At the r²SCAN level, CaAgAl3 (Cmcm, no. 63) shows a reflectance (λ = 450 nm) of 58 %, a reflectance (λ = 550 nm) of 55 %, a reflectance (λ = 633 nm) of 55 % and a reflectance (λ = 650 nm) of 54 %. According to r²SCAN, EuFe2Si2 (I4/mmm, no. 139) has a product of resistivity and electron mean free path along the least favourable axis of 28.0 ×10⁻¹⁶ Ω m². According to r²SCAN, Ag12Au3Ga (P4/mmm) has a 4d orbital population per Ag atom (occupied states) of 9.9, a mean energy of the filled silver 4d states measured from the Fermi level of -4.81 eV, a 5d orbital population per Au atom (occupied states) of 9.8, a mean energy of the filled gold 5d states measured from the Fermi level of -4.31 eV, a 4s orbital population per Ga atom (occupied states) of 1.5 and a mean energy of the filled gallium 4s states measured from the Fermi level of -6.33 eV. At the r2SCAN+rVV10 shifted to the HSE06 gap level, Cs8AmO6 (R-3, no. 148) shows an index of refraction at 589 nm for light polarized perpendicular to the c-axis of 2.14 and a RI at 589 nm (along c) of 2.06. According to r2SCAN+rVV10, Ba4N2ClF (R-3m, no. 166) has a formation energy per atom of -1.84 eV atom⁻¹. According to r²SCAN, In2BP3O12 (P63/m, no. 176) has a B quadrupolar coupling magnitude of 2.34 MHz, a position of the highest-frequency peak in the boron NQR spectrum of 1.17 MHz, an EFG V_zz (P) of 3.77 ×10²¹ V/m² and a η_Q(P) of 0.52. According to r2SCAN+U, Sr2FeHfO6 (P4/mmm, no. 123) has an electronic density of states N(E_F) with SO coupling of 0.07 per eV per atom. At the r²SCAN level, CrMnRu (Imma, no. 74) shows an interband imaginary permittivity ε″ at 3 eV of 25 and an interband imaginary permittivity ε″ at 5 eV of 11. According to r²SCAN, Mg4BiSbN (Cmcm, no. 63) has a formation energy per atom of -0.53 eV atom⁻¹. At the r²SCAN level, LaCo2Si (Cmcm) shows a width of the hyperbolic region of 0.00 eV and an average interband contribution to Im(ε) in the 800–2500 nm range of 31. At the r²SCAN level, Y2CO (C2/c, no. 15) shows a reflectance (λ = 450 nm) of 26 %, a reflectance (λ = 550 nm) of 27 %, a reflectance (λ = 633 nm) of 28 % and a reflectance (λ = 650 nm) of 28 %. According to r2SCAN+rVV10, C8H18Cu3N12O6S2 (P-1, no. 2) has a second-order elastic constant C24 of 0.9 GPa, a second-order elastic constant C25 of 1.4 GPa, a second-order elastic constant C26 of 5.5 GPa, a second-order elastic constant C34 of -0.5 GPa, a second-order elastic constant C35 of 6.3 GPa and a second-order elastic constant C36 of -2.1 GPa. At the r2SCAN+rVV10 level, Ba2GaBi3 (Pmm2) shows a computed energy gap including spin-orbit interaction of 0.00 eV. According to r²SCAN, lanthanum oxycarbonate (Cmcm, no. 63) has a 2p orbital population per O atom (occupied states) of 4.7 and an occupied O 2p band centre relative to the VBM of -2.21 eV. At the r²SCAN level, Ti2FeAu (P4/mmm, no. 123) shows a product of resistivity and electron mean free path along the least favourable axis of 26.4 ×10⁻¹⁶ Ω m². According to r²SCAN, Sc5Sn3 (P63/mcm, no. 193) has a mean Bader charge on scandium atoms of 1.31 e and a mean Bader charge on tin atoms of -2.18 e.